In5Se (indium selenide) (space group #12) by DFT-r2SCAN => bulk resistivity times mean free path along the axis where the product is largest 23.0 ×10⁻¹⁶ Ω m²
BaCu5ZnP2 (barium copper zinc phosphide) (space group #123) by DFT-r2SCAN => bulk resistivity times mean free path along the axis where the product is largest 33.9 ×10⁻¹⁶ Ω m²
AgCuGeF6 (space group #163) by DFT-r2SCAN => bulk resistivity times mean free path along the axis where the product is largest 598 ×10⁻¹⁶ Ω m²
La2RhGe3 (lanthanum rhodium germanide) (space group #69) by DFT-r2SCAN => bulk resistivity times mean free path along the axis where the product is largest 66.6 ×10⁻¹⁶ Ω m²
Y2ZnGe2 (yttrium zinc germanide) (space group #12) by DFT-r2SCAN => bulk resistivity times mean free path along the axis where the product is largest 53.9 ×10⁻¹⁶ Ω m²
MgPd3Pt2 (space group P21/m) by DFT-r2SCAN => bulk resistivity times mean free path along the axis where the product is largest 16.4 ×10⁻¹⁶ Ω m²
TaNbNi4Ir2 (space group Amm2) by DFT-r2SCAN => bulk resistivity times mean free path along the axis where the product is largest 50.1 ×10⁻¹⁶ Ω m²
La3Co2Si2N3 (space group #139) by DFT-r2SCAN => bulk resistivity times mean free path along the axis where the product is largest 63.9 ×10⁻¹⁶ Ω m²
Sr2MgAl intermetallic (space group #123) by DFT-r2SCAN => bulk resistivity times mean free path along the axis where the product is largest 26.0 ×10⁻¹⁶ Ω m²
ScPd2Si (scandium palladium silicide) (space group #62) by DFT-r2SCAN => bulk resistivity times mean free path along the axis where the product is largest 35.8 ×10⁻¹⁶ Ω m²
SrAgP (strontium silver phosphide) (space group #187) by DFT-r2SCAN => bulk resistivity times mean free path along the axis where the product is largest 178 ×10⁻¹⁶ Ω m²
Ba3In2Sn2 intermetallic (space group #12) by DFT-r2SCAN => bulk resistivity times mean free path along the axis where the product is largest 82.1 ×10⁻¹⁶ Ω m²
Y6RuBi2 intermetallic (space group #189) by r²SCAN+rVV10 => bulk resistivity times mean free path along the axis where the product is largest 53.4 ×10⁻¹⁶ Ω m², current spin polarization 19 %
RhPd14Zn (space group Amm2) by DFT-r2SCAN => bulk resistivity times mean free path along the axis where the product is largest 14.8 ×10⁻¹⁶ Ω m², current spin polarization 21 %
Pd8GaTe2 (palladium gallium telluride) (space group #71) by DFT-r2SCAN => bulk resistivity times mean free path along the axis where the product is largest 25.0 ×10⁻¹⁶ Ω m²
Sr3Pd8Au intermetallic (space group #166) by DFT-r2SCAN => bulk resistivity times mean free path along the axis where the product is largest 54.7 ×10⁻¹⁶ Ω m²